According to TASK, tetragonal In1 S1 (I4/mcm) has a calculated min. direct gap minus Eg (TASK mGGA) of 0.00 eV.
At the r2SCAN, intrinsic part, bands filled at 300 K level, BaBiSb (P-6m2) shows a σSH (r2SCAN) of 137 ħ/e S/cm and a r2SCAN spin Hall conductivity with spin polarization parallel to the spin current of 348 ħ/e S/cm.
At the r2SCAN with the gap of HSE06, with independent particles level, BiAuO3 (Pbcm) shows a maximum principal index of refraction at λ = 633 nm of 2.91.
According to r2SCAN+U+rVV10, with HSE06's ε∞, Cu2BeO3 (Pmmn) has a top of the phonon spectrum at Γ with the LO–TO correction applied of 982 cm⁻¹ and a combined spectral width of the hyperbolic regions of 519 cm⁻¹.
At the r2SCAN+U, with HSE06's ε∞ level, monoclinic Cu1 Li2 O4 Ti1 (C2/m) shows a static k value of 38.1.
At the HSE level, TlBiSe4 (P4/nbm) shows a calculated minimum direct band gap of 0.79 eV.
In the lab, SnO2 (P42/mnm) shows a cohesive energy of 1381.1 kJ/mol (enthalpy of atomisation at 298.15 K). In the lab, SnO2 (tetragonal, P42/mnm) shows a density of 6950 kg/m³ (293 K). At the r²SCAN level, columbite-type SnO₂ shows a density ρ of 7.03 g/cc, a signed distance to the hull of all other phases (positive above) of 17 meV/atom and a crystal binding energy relative to isolated atoms of 4.83 eV atom⁻¹.
According to r2SCAN+rVV10, a (112̄0)-oriented surface of rhombohedral Cs1 H3 Sn1 (R3m) has a specific surface energy of 0.11 J/m².
According to GGA-PBEsol, Zr6NbN8 (Fm-3m) has an enthalpy of formation of -1.74 eV atom⁻¹.
According to full matrix elements in PBEsol, on HSE06's bands, tetragonal Bi2 O1 S2 (P4/nmm) (carriers: holes) has a full-matrix-element hole mobility of 150 cm2/V·s.
According to r²SCAN, orthorhombic C3 Cr4 N1 (Fmm2) has a modulus of rigidity of 285 GPa and a Young's modulus of elasticity of 681 GPa.
At the r²SCAN level, Tb2Ir2Ge (C2/c) shows a compression modulus of 128 GPa.
According to r²SCAN, Hf3Ti2TaN6 (P-6m2) has a modulus of rigidity of 179 GPa and a Young's modulus of elasticity of 445 GPa.
At the r²SCAN level, monoclinic Nb11 Ta7 Te24 (P2/m) shows an rms electron velocity at the Fermi level of 2.56 10⁵ m/s, a ħω_p,a of 1.69 eV, a plasma frequency along the b axis of 2.22 eV, an ωp,c of 1.61 eV and a ratio of the largest to the intermediate plasma frequency (r2SCAN) of 1.2.
At the HSE06 with spin-orbit coupling where it matters, averaged at 300 K level, pyrochlore Sc₂Ge₂O₇ (carriers: holes) shows an average hole effective mass (HSE06) of 2.15 m_0.
At the r²SCAN level, the (102) surface of CuZn2GaTe4 (I-42m) shows a specific surface energy of 0.36 J/m².
According to r2SCAN+rVV10, tetragonal Al1 Co2 Ge2 (P4/nmm) has a min. mode Gruneisen parameter at Γ (wavenumbers over 50 cm⁻¹) of 1.07, a mode Grüneisen parameter of the highest-frequency zone-center phonon of 2.11, a Raman pressure coefficient ∂ω/∂p (highest-frequency Raman line) of 4.38 cm⁻¹ per GPa, a pressure derivative of the highest zone-centre vibrational frequency of 4.38 cm⁻¹ per GPa, a highest Γ-point phonon frequency without LO–TO splitting of 314 cm⁻¹ and a bulk modulus B under hydrostatic conditions of 151 GPa.
According to r²SCAN, rhombohedral Al3 La2 O5 Si3 Th2 (R3̄m) has an enthalpy of formation of -2.29 eV atom⁻¹.
In experiments on MgO (periclase, Fm-3m), the linear thermal expansion coefficient is 14 10⁻⁶/K (293 to 1273 K). According to r²SCAN, B3 MgO has a r²SCAN fraction of the positive part of CTE(300 K) compensated by modes with γi < 0 of 11 % and an αV/3 at 300 K (r2SCAN, full QHA) of 5.4 ppm/K.
According to Boltzmann transport at a constant relaxation time (r2SCAN's bands fitted to HSE06's, with spin-orbit coupling), kesterite Cu₂ZnGeS₄ has an n-type PF_max (600 K, τ = 10 fs) of 14.3 μW/(cm K²), a maximum n-type power factor along the best axis at 600 K (τ = 10 fs) of 19.6 μW/(cm K²), a maximum p-type power factor at 600 K (τ = 10 fs) of 45.9 μW/(cm K²), a p-type PF_max (best axis, 600 K, τ = 10 fs) of 47.0 μW/(cm K²), an electron transport effective mass at 600 K and a carrier density of 10²¹ cm⁻³ of 0.77 m_0 and a thermopower at 600 K for electron doping of 10²¹ cm⁻³ within the constant scattering time approximation of -59 μV K⁻¹.
At the r²SCAN level, tetragonal N4 Zr5 (I4/m) shows an enthalpy of formation of -1.76 eV atom⁻¹.
At the DD-RSH-CAM with spin-orbit coupling level, orthorhombic Br1 O2 Pa1 (Cmcm) shows a calculated band gap of 5.33 eV.
According to r²SCAN, trigonal Ge1 Sn2 Te3 (P3₁) has a density ρ of 6.08 g/cc, a signed distance to the hull of all other phases (positive above) of 21 meV/atom and a crystal binding energy relative to isolated atoms of 3.05 eV atom⁻¹.
According to r²SCAN, hexagonal Al9 Co2 Yb1 (P6/mmm) has a modulus of rigidity of 62 GPa and a Young's modulus of elasticity of 152 GPa.
According to r²SCAN, orthorhombic La1 O3 Tl1 (Pnma) has a static k value of 40.9.
According to r2SCAN+rVV10, orthorhombic Ag4 Al3 As8 In1 K8 (P222) has an average volume per atom of 25.2 Å3/atom.
In the lab, TiB2 (P6/mmm) shows a formation enthalpy of -72 kcal/mol, or -1.04 eV/atom (298 K). At the r²SCAN level, AlB2-type TiB₂ (P6/mmm) shows an enthalpy of formation of -1.12 eV atom⁻¹.
At the r²SCAN level, tetragonal Bi1 Ir3 Sb2 Ti1 Zr2 (I4̄m2) shows a total magnetic moment per atom of 0.00 μB per atom.
At the r2SCAN+rVV10 level, rhombohedral F3 Fr1 Pb1 (R3m) shows a calculated band gap of 3.58 eV.
At the r²SCAN level, rhombohedral Nb9 V1 (R3̄m) shows a density ρ of 8.33 g/cc, a signed distance to the hull of all other phases (positive above) of 22 meV/atom, a crystal binding energy relative to isolated atoms of 6.22 eV atom⁻¹ and a D(EF) of 1.23 per eV per atom.
At the Boltzmann equation in PET-MAD, on a structure that the potential relaxed and DFT didn't level, triclinic Al1 As3 K1 Li2 Na3 (P1̄) (temperature: 300) shows a MLIP-BTE ⟨κ_lat⟩ at 300 K of 0.69 W/m-K, a lattice thermal conductivity (LTC) along the highest-LTC direction, MLFF-based BTE, 300 K of 0.86 W/m-K, a lowest directional lattice thermal conductivity at 300 K from the Boltzmann transport equation with a machine-learning interatomic potential of 0.54 W/m-K, a ratio of maximum to minimum directional lattice thermal conductivity at 300 K from the Boltzmann transport equation with a machine learning interatomic potential of 1.60, an isotopically pure mean κL at 300 K (MLIP, BTE) of 0.69 W/m-K and a MLIP-predicted mean relative line width of the phonon modes at 300 K from the Peierls-Boltzmann equation of 6.18 %.
According to r²SCAN, tetragonal Bi1 H2 Mn2 Sb1 Sr2 (P4mm) (remark: with a line 84% as strong at 745 cm⁻¹) has a wavenumber of the strongest IR band of 800 cm⁻¹.